Calculated properties

| Compound | Symmetry | Functional | Result | experiment |
|---|---|---|---|---|
| Ti$_{15}$TeO$_{32}$ | Cm | r²SCANh | theoretical density 4.47 g/cm^3; ΔE vs. competing phases 42 meV atom⁻¹ | - |
| Ge17Te2 | R-3m | r²SCAN+rVV10 | theoretical density 5.45 g/cm^3; ΔE vs. competing phases 43 meV atom⁻¹; cohesive energy E$_c$ 3.87 eV per atom | - |
| Ra$_2$CdO$_3$ | Pnma | r²SCAN+rVV10 | theoretical density 8.54 g/cm^3; ΔE vs. competing phases 23 meV atom⁻¹; cohesive energy E$_c$ 4.36 eV per atom | - |
| TiGeSi10N16 | Pm | r2SCAN meta-GGA | theoretical density 3.43 g/cm^3; ΔE vs. competing phases 43 meV atom⁻¹; cohesive energy E$_c$ 5.89 eV per atom | - |
| NaTbMgZr$_2$B$_5$ | R$\bar{3}$m | r²SCAN+rVV10 | theoretical density 5.03 g/cm^3; ΔE vs. competing phases 41 meV atom⁻¹; electronic density of states at the Fermi level N(E$_F$) 0.26 per eV per atom | - |
| Ni6IrCu | P-6m2 | r2SCAN meta-GGA | theoretical density 11.27 g/cm^3; ΔE vs. competing phases 38 meV atom⁻¹; cohesive energy E$_c$ 4.83 eV per atom; electronic density of states at the Fermi level N(E$_F$) 1.02 per eV per atom | - |
| LaVO3 | Pnma | r²SCAN+U | theoretical density 6.49 g/cm^3; ΔE vs. competing phases -61 meV atom⁻¹ | - |
| Ti2GeO6 | C2/m | r²SCAN+U | theoretical density 4.38 g/cm^3; ΔE vs. competing phases 31 meV atom⁻¹ | - |
| PdBi$_3$ | P$\bar{3}$m1 | r2SCAN meta-GGA | theoretical density 10.68 g/cm^3; ΔE vs. competing phases 35 meV atom⁻¹; cohesive energy E$_c$ 2.86 eV per atom; electronic density of states at the Fermi level N(E$_F$) 0.30 per eV per atom | - |
| Nd$_6$Mg$_{23}$Si | Fm$\bar{3}$m | r2SCAN meta-GGA | theoretical density 3.17 g/cm^3; ΔE vs. competing phases -8 meV atom⁻¹; electronic density of states at the Fermi level N(E$_F$) 0.61 per eV per atom | - |
| TlNiAlBr$_6$ | P$\bar{1}$ | r2SCAN meta-GGA | theoretical density 4.35 g/cm^3; ΔE vs. competing phases 49 meV atom⁻¹; cohesive energy E$_c$ 3.05 eV per atom | - |
| Sr$_3$SnO$_5$ | Imma | r2SCAN meta-GGA | theoretical density 5.39 g/cm^3; ΔE vs. competing phases 39 meV atom⁻¹; cohesive energy E$_c$ 5.22 eV per atom | - |
| Co$_5$Ni$_2$ | C2/m | r2SCAN meta-GGA | theoretical density 9.19 g/cm^3; ΔE vs. competing phases 23 meV atom⁻¹; cohesive energy E$_c$ 4.68 eV per atom; electronic density of states at the Fermi level N(E$_F$) 0.79 per eV per atom | - |
| AcSBr | R$\bar{3}$m | r2SCAN meta-GGA | theoretical density 5.81 g/cm^3; ΔE vs. competing phases 18 meV atom⁻¹; cohesive energy E$_c$ 5.08 eV per atom | - |
| NaV8S10 | Pm | r2SCAN meta-GGA | theoretical density 3.78 g/cm^3; ΔE vs. competing phases 39 meV atom⁻¹; cohesive energy E$_c$ 4.86 eV per atom; electronic density of states at the Fermi level N(E$_F$) 0.24 per eV per atom | - |
| RuSi | Pnma | r²SCAN+rVV10 | theoretical density 8.04 g/cm^3; ΔE vs. competing phases 89 meV atom⁻¹; cohesive energy E$_c$ 6.33 eV per atom; electronic density of states at the Fermi level N(E$_F$) 0.63 per eV per atom | RuSi (cubic): density = 8.246 g/cm³ |
| SrLa8Zr7N16 | P-1 | r2SCAN meta-GGA | theoretical density 7.11 g/cm^3; ΔE vs. competing phases 36 meV atom⁻¹; cohesive energy E$_c$ 6.35 eV per atom; electronic density of states at the Fermi level N(E$_F$) 0.24 per eV per atom | - |
| Ba$_4$Zr$_3$TiO$_{12}$ | Im$\bar{3}$m | r²SCAN+rVV10 | theoretical density 6.21 g/cm^3; ΔE vs. competing phases 9 meV atom⁻¹; cohesive energy E$_c$ 6.91 eV per atom | - |
| Ag$_3$SbS$_3$ | P2$_1$2$_1$2$_1$ | r2SCAN meta-GGA | theoretical density 5.41 g/cm^3; ΔE vs. competing phases 15 meV atom⁻¹; cohesive energy E$_c$ 3.06 eV per atom | Ag3SbS3 (R3c): density = 5.85 g/cm³ |
| Mg$_3$ScHf$_8$Ti$_4$N$_{16}$ | I4/mmm | r2SCAN meta-GGA | theoretical density 9.37 g/cm^3; ΔE vs. competing phases 34 meV atom⁻¹; cohesive energy E$_c$ 6.70 eV per atom; electronic density of states at the Fermi level N(E$_F$) 0.21 per eV per atom | - |
| CsNb2O4 | Pmm2 | r2SCAN meta-GGA | theoretical density 5.62 g/cm^3; ΔE vs. competing phases 17 meV atom⁻¹; cohesive energy E$_c$ 6.13 eV per atom; electronic density of states at the Fermi level N(E$_F$) 0.30 per eV per atom | - |
| Ca$_3$Cu$_2$ZnAs$_3$ | P$\bar{6}$2m | HSE06 hybrid DFT | theoretical density 4.76 g/cm^3 | - |
| BiMnSbS$_4$ | P2$_1$ | r²SCAN+rVV10 | theoretical density 5.18 g/cm^3; cohesive energy E$_c$ 3.60 eV per atom | - |
| Zr8O3N2 | C2/m | r2SCAN meta-GGA | theoretical density 6.93 g/cm^3; ΔE vs. competing phases 56 meV atom⁻¹; cohesive energy E$_c$ 6.83 eV per atom; electronic density of states at the Fermi level N(E$_F$) 0.30 per eV per atom | - |